Simulation summary

Tl3In5Se8 [P422] by r²SCAN → volume per atom 28.7 Å^3/atom
ZnSnP$_{2}$(100)/SrTiO$_{3}$(100) junction, lattice match 2 by r2SCAN+rVV10 with HSE06 band edges → valence band offset ΔE$_{v}$ (positive if lower in the substrate) 0.880 eV, conduction band offset ΔE$_{c}$ (positive if lower in the substrate) -0.738 eV
Pnnm CrB4(001) on Pnma IrSi(011) by r2SCAN+rVV10 → separation work 3.33 J/m^2, shortest interfacial contact distance 1.95 angstrom, contact potential difference V$_{CPD}$ -0.131 eV
Hf$_{3}$Si$_{2}$ [P4/mbm, #127] by r²SCAN → volume per atom 17.9 Å^3/atom
CoSi(100)/LaSn$_{3}$(100) junction by r2SCAN+rVV10 → separation work 2.27 J/m^2, shortest interfacial contact distance 2.43 angstrom, contact potential difference V$_{CPD}$ 1.28 eV
cubic ZrO$_{2}$(111)/Bi$_{2}$Se$_{3}$(0001) junction by r2SCAN+rVV10 with HSE06 band edges → valence band offset ΔE$_{v}$ (positive if lower in the substrate) -1.95 eV, conduction band offset ΔE$_{c}$ (positive if lower in the substrate) 2.83 eV
GaAsP (P content 12.5%)/In$_{0.125}$Al$_{0.75}$Ga$_{0.125}$P$_{0.8125}$Sb$_{0.1875}$ heterojunction (substrate: GaAs$_{0.875}$P$_{0.125}$(001)) by HSE06 with spin–orbit coupling → valence band offset ΔE$_{v}$ (positive if lower in the second layer) 0.362 eV, theoretical band gap E$_{g}$ of the first layer 1.47 eV, theoretical band gap E$_{g}$ of the second layer 1.70 eV
vertical CdI$_{2}$/HfNBr heterostructure of monolayers by r2SCAN+rVV10 with HSE06 band edges → conduction band offset ΔE$_{c}$ (positive if lower in the bottom layer) 0.484 eV